Calculated properties

r2SCAN meta-GGA run on CaNi3Zn2 (#191) (remark: metallic, and in good metals electrons carry most of the heat) finished: electronic thermal conductivity by Wiedemann Franz at 300 K (PBEsol) = 67 W/(m K), bulk over shear modulus = 1.94, longitudinal sound speed = 5.41 km/s, transverse sound speed = 2.99 km/s, mean sound speed = 3.33 km/s, Debye temperature = 406 K, minimum lattice thermal conductivity = 1.1 W/(m K)
r2SCAN meta-GGA run on LaCuGaAl2 (Imm2) (remark: metallic, and in good metals electrons carry most of the heat) finished: electronic thermal conductivity by Wiedemann Franz at 300 K = 43 W/(m K), bulk over shear modulus = 1.56, longitudinal sound speed = 5.32 km/s, transverse sound speed = 3.13 km/s, mean sound speed = 3.47 km/s, Debye temperature = 384 K, minimum lattice thermal conductivity = 0.89 W/(m K)
r2SCAN meta-GGA run on Hf2Rh6C (Fm-3m) (remark: metallic, and in good metals electrons carry most of the heat) finished: electronic thermal conductivity by Wiedemann Franz at 300 K = 35 W/(m K), bulk over shear modulus = 2.28, longitudinal sound speed = 5.52 km/s, transverse sound speed = 2.91 km/s, mean sound speed = 3.25 km/s, Debye temperature = 401 K, minimum lattice thermal conductivity = 1.1 W/(m K)
r2SCAN meta-GGA run on SrPtGa3 (#107) (remark: metallic, and in good metals electrons carry most of the heat) finished: electronic thermal conductivity by Wiedemann Franz at 300 K = 40 W/(m K), bulk over shear modulus = 2.34, longitudinal sound speed = 3.91 km/s, transverse sound speed = 2.04 km/s, mean sound speed = 2.28 km/s, Debye temperature = 248 K, minimum lattice thermal conductivity = 0.59 W/(m K)
r2SCAN+rVV10 run on antiperovskite La3InO (remark: metallic, and in good metals electrons carry most of the heat) finished: electronic thermal conductivity by Wiedemann Franz at 300 K (r2SCAN) = 29 W/(m K), bulk over shear modulus = 1.75, longitudinal sound speed = 4.28 km/s, transverse sound speed = 2.43 km/s, mean sound speed = 2.71 km/s, Debye temperature = 272 K, minimum lattice thermal conductivity = 0.58 W/(m K)
r2SCAN meta-GGA run on SrAuSi (P-6m2) (remark: metallic, and in good metals electrons carry most of the heat) finished: electronic thermal conductivity by Wiedemann Franz at 300 K = 33 W/(m K), bulk over shear modulus = 2.15, longitudinal sound speed = 3.95 km/s, transverse sound speed = 2.12 km/s, mean sound speed = 2.36 km/s, Debye temperature = 242 K, minimum lattice thermal conductivity = 0.54 W/(m K)
r2SCAN meta-GGA run on ScRh2Pt (#123) (remark: metallic, and in good metals electrons carry most of the heat) finished: electronic thermal conductivity by Wiedemann Franz at 300 K = 64 W/(m K), bulk over shear modulus = 1.97, longitudinal sound speed = 5.37 km/s, transverse sound speed = 2.95 km/s, mean sound speed = 3.29 km/s, Debye temperature = 397 K, minimum lattice thermal conductivity = 1.0 W/(m K)
r2SCAN meta-GGA run on Y2PtAu (#38) (remark: metallic, and in good metals electrons carry most of the heat) finished: electronic thermal conductivity by Wiedemann Franz at 300 K = 37 W/(m K), bulk over shear modulus = 3.34, longitudinal sound speed = 3.69 km/s, transverse sound speed = 1.71 km/s, mean sound speed = 1.92 km/s, Debye temperature = 201 K, minimum lattice thermal conductivity = 0.49 W/(m K)
r2SCAN meta-GGA run on Ca2CuAl3 (#194) (remark: metallic, and in good metals electrons carry most of the heat) finished: electronic thermal conductivity by Wiedemann Franz at 300 K = 33 W/(m K), bulk over shear modulus = 1.32, longitudinal sound speed = 6.42 km/s, transverse sound speed = 3.94 km/s, mean sound speed = 4.35 km/s, Debye temperature = 478 K, minimum lattice thermal conductivity = 1.1 W/(m K)
r2SCAN meta-GGA run on TiZnInGa (#47) (remark: metallic, and in good metals electrons carry most of the heat) finished: electronic thermal conductivity by Wiedemann Franz at 300 K = 76 W/(m K), bulk over shear modulus = 1.65, longitudinal sound speed = 5.04 km/s, transverse sound speed = 2.92 km/s, mean sound speed = 3.24 km/s, Debye temperature = 377 K, minimum lattice thermal conductivity = 0.93 W/(m K)
r2SCAN meta-GGA run on Ti3WC4 (#139) (remark: metallic, and in good metals electrons carry most of the heat) finished: electronic thermal conductivity by Wiedemann Franz at 300 K = 25 W/(m K), bulk over shear modulus = 1.33, longitudinal sound speed = 8.83 km/s, transverse sound speed = 5.41 km/s, mean sound speed = 5.97 km/s, Debye temperature = 823 K, minimum lattice thermal conductivity = 2.3 W/(m K)
r2SCAN meta-GGA run on Ba2Ni5Si4 (#12) (remark: metallic, and in good metals electrons carry most of the heat) finished: electronic thermal conductivity by Wiedemann Franz at 300 K = 11 W/(m K), bulk over shear modulus = 2.68, longitudinal sound speed = 4.42 km/s, transverse sound speed = 2.21 km/s, mean sound speed = 2.48 km/s, Debye temperature = 280 K, minimum lattice thermal conductivity = 0.71 W/(m K)
r2SCAN meta-GGA run on CaAuAl (P4/nmm) (remark: metallic, and in good metals electrons carry most of the heat) finished: electronic thermal conductivity by Wiedemann Franz at 300 K = 50 W/(m K), bulk over shear modulus = 2.11, longitudinal sound speed = 4.02 km/s, transverse sound speed = 2.17 km/s, mean sound speed = 2.42 km/s, Debye temperature = 257 K, minimum lattice thermal conductivity = 0.59 W/(m K)
r2SCAN meta-GGA run on Sc3Ni6Al2 (#229) (remark: metallic, and in good metals electrons carry most of the heat) finished: electronic thermal conductivity by Wiedemann Franz at 300 K = 14 W/(m K), bulk over shear modulus = 1.77, longitudinal sound speed = 6.16 km/s, transverse sound speed = 3.50 km/s, mean sound speed = 3.89 km/s, Debye temperature = 478 K, minimum lattice thermal conductivity = 1.2 W/(m K)
r2SCAN meta-GGA run on ThTc2 (P63/mmc) (remark: metallic, and in good metals electrons carry most of the heat) finished: electronic thermal conductivity by Wiedemann Franz at 300 K = 12 W/(m K), bulk over shear modulus = 15.8, longitudinal sound speed = 3.89 km/s, transverse sound speed = 0.94 km/s, mean sound speed = 1.07 km/s, Debye temperature = 119 K, minimum lattice thermal conductivity = 0.45 W/(m K)
r2SCAN meta-GGA run on Pt2Ge (I4/mmm) (remark: metallic, and in good metals electrons carry most of the heat) finished: electronic thermal conductivity by Wiedemann Franz at 300 K = 120 W/(m K), bulk over shear modulus = 3.49, longitudinal sound speed = 4.21 km/s, transverse sound speed = 1.92 km/s, mean sound speed = 2.16 km/s, Debye temperature = 252 K, minimum lattice thermal conductivity = 0.69 W/(m K)
r2SCAN meta-GGA run on YZnSn2 (#129) (remark: metallic, and in good metals electrons carry most of the heat) finished: electronic thermal conductivity by Wiedemann Franz at 300 K (PBEsol + spin-orbit coupling) = 23 W/(m K), bulk over shear modulus = 1.93, longitudinal sound speed = 4.02 km/s, transverse sound speed = 2.22 km/s, mean sound speed = 2.48 km/s, Debye temperature = 258 K, minimum lattice thermal conductivity = 0.58 W/(m K)
r2SCAN meta-GGA run on ordered Ta1.5Nb0.5W (#123) (remark: metallic, and in good metals electrons carry most of the heat) finished: electronic thermal conductivity by Wiedemann Franz at 300 K = 53 W/(m K), bulk over shear modulus = 3.79, longitudinal sound speed = 4.36 km/s, transverse sound speed = 1.92 km/s, mean sound speed = 2.17 km/s, Debye temperature = 250 K, minimum lattice thermal conductivity = 0.68 W/(m K)
r2SCAN meta-GGA run on LaCoPO (lanthanum cobalt oxyphosphide) (#129) (remark: metallic, and in good metals electrons carry most of the heat) finished: electronic thermal conductivity by Wiedemann Franz at 300 K (PBEsol) = 26 W/(m K), bulk over shear modulus = 1.87, longitudinal sound speed = 5.46 km/s, transverse sound speed = 3.05 km/s, mean sound speed = 3.40 km/s, Debye temperature = 398 K, minimum lattice thermal conductivity = 1.0 W/(m K)
r2SCAN meta-GGA run on MgPd4Au3 (#139) (remark: metallic, and in good metals electrons carry most of the heat) finished: electronic thermal conductivity by Wiedemann Franz at 300 K = 180 W/(m K), bulk over shear modulus = 3.34, longitudinal sound speed = 3.99 km/s, transverse sound speed = 1.85 km/s, mean sound speed = 2.08 km/s, Debye temperature = 246 K, minimum lattice thermal conductivity = 0.68 W/(m K)
r2SCAN meta-GGA run on CsCl-type LaTl (Pm-3m) (remark: metallic, and in good metals electrons carry most of the heat) finished: electronic thermal conductivity by Wiedemann Franz at 300 K = 13 W/(m K), bulk over shear modulus = 2.98, longitudinal sound speed = 2.88 km/s, transverse sound speed = 1.39 km/s, mean sound speed = 1.56 km/s, Debye temperature = 147 K, minimum lattice thermal conductivity = 0.32 W/(m K)
r2SCAN meta-GGA run on cubic Laves phase LaMg2 (remark: metallic, and in good metals electrons carry most of the heat) finished: electronic thermal conductivity by Wiedemann Franz at 300 K = 14 W/(m K), bulk over shear modulus = 1.71, longitudinal sound speed = 4.26 km/s, transverse sound speed = 2.44 km/s, mean sound speed = 2.71 km/s, Debye temperature = 265 K, minimum lattice thermal conductivity = 0.55 W/(m K)
r2SCAN meta-GGA run on YAl2Si2 (#164) (remark: metallic, and in good metals electrons carry most of the heat) finished: electronic thermal conductivity by Wiedemann Franz at 300 K = 49 W/(m K), bulk over shear modulus = 1.79, longitudinal sound speed = 6.63 km/s, transverse sound speed = 3.75 km/s, mean sound speed = 4.17 km/s, Debye temperature = 457 K, minimum lattice thermal conductivity = 1.1 W/(m K) [lab value: Debye temperature 390 K (CaAl2Si2 type, polycrystal, calorimetric, trace of Al impurity, relaxation calorimetry)]
r2SCAN meta-GGA run on LaCu2Zn3 (#191) (remark: metallic, and in good metals electrons carry most of the heat) finished: electronic thermal conductivity by Wiedemann Franz at 300 K = 39 W/(m K), bulk over shear modulus = 2.13, longitudinal sound speed = 4.46 km/s, transverse sound speed = 2.40 km/s, mean sound speed = 2.68 km/s, Debye temperature = 311 K, minimum lattice thermal conductivity = 0.78 W/(m K)